Simulation summary

We ran r²SCAN on ordered Cd<sub>0.75</sub>Mg<sub>0.25</sub>Se<sub>0.5</sub>Te<sub>0.5</sub> (space group No. 156) and found that its energy of formation is -0.77 eV per atom. We ran MACE-MPA-0 (machine-learned potential) on CdB2SiO6 (space group R-3) and found that its shear modulus (Hill average) is 79.19 GPa, its Young's modulus (Hill average) is 204.0 GPa, its elastic constant C11 is 385.1 GPa, its elastic constant C12 is 120.4 GPa, its elastic constant C13 is 83.01 GPa and its elastic constant C33 is 194.2 GPa. We ran r²SCAN on MgPb<sub>4</sub>Te<sub>2</sub>S<sub>2</sub>Se (space group No. 12) and found that its volume is 28.6 Å³ per atom. We ran r²SCAN on ZrPtGe2 (space group P4/nmm) (on the lattice of ZrCoGe2) and found that its resistivity from phonons at 300 K (in the basal plane) is 19.74 μΩ cm, its resistivity from phonons at 300 K (along c) is 37.63 μΩ cm, its electron-phonon coupling constant λ is 0.540 and its electrons' mean free path at 300 K is 6.727 nm. We ran DFT-LDA on rocksalt InSe and found that its density of states within about 0.2 eV of the Fermi level is 0.504 states/eV per atom and its mean Fermi velocity is 8.450 10⁵ m/s. When AlB2-type BaGa2 (space group P6/mmm) is calculated with OFR2, the calculated band gap is 0.00 eV. When ScZrN<sub>2</sub> (space group No. 123) (-1% uniaxial strain along [110]) is calculated with HSE, the calculated band gap is 0.00 eV. We ran HSE on RbLi2Bi (space group Fm-3m, #225) and found that its energy of formation is -0.43 eV per atom. We ran HSE06+D3(BJ) on ordered In<sub>0.75</sub>Ga<sub>0.25</sub>Se<sub>0.5</sub>S<sub>0.5</sub> (space group No. 160) (at 4.5 GPa) and found that its lowest optical phonon at the zone centre (negative if imaginary) is 37.11 cm⁻¹. When ordered CdSe<sub>0.5</sub>S<sub>0.5</sub> (space group No. 115) is calculated with PET-OMAD-S+D3(BJ) (machine-learned potential), the mean lattice thermal conductivity at 300 K is 6.084 W/(m K), the lattice thermal conductivity across the c axis at 300 K is 6.215 W/(m K), the lattice thermal conductivity along the c axis at 300 K is 5.823 W/(m K) and the mean lattice thermal conductivity at 300 K with a single isotope of each element is 6.241 W/(m K). When CdInGaSe<sub>2</sub>Te<sub>2</sub> (space group No. 5) is calculated with r²SCAN, the lowest optical phonon at the zone centre (negative if imaginary) is 49.32 cm⁻¹, the mean electronic relative permittivity is 7.372 and the long-wavelength refractive index (mean over directions) is 2.715. When LuAgF<sub>4</sub> (space group No. 123) is calculated with DFT-LDA, the volume is 13.0 Å³ per atom. When VAl<sub>2</sub>W<sub>3</sub> (space group No. 123) is calculated with r2SCAN+SOC, the density of states within about 0.2 eV of the Fermi level is 0.672 states/eV per atom. We ran r²SCAN on Sr<sub>2</sub>IrPtN<sub>2</sub> (space group No. 47) and found that its volume is 18.7 Å³ per atom. We ran r²SCAN on LaCoNiAs<sub>2</sub> (space group No. 119) (-3% uniaxial strain along [001]) (remark: doubtful: it relaxed to a cell whose proportions differ from the given one's by over 8%) and found that its density of states within about 0.2 eV of the Fermi level is 0.454 states/eV per atom, its spin polarisation near the Fermi level is -4.33 %, its largest spin moment on one atom is 1.437 μB, its energy relative to the unstrained cell is 2.900 meV/atom and its uniaxial stress, positive in tension is -1.804 GPa. We ran r²SCAN on MgVO3 (space group Cmcm) (+1.6% biaxial strain in the (100) plane, other dimensions held) (remark: without LO-TO splitting) and found that its top optical phonon is 965 cm⁻¹.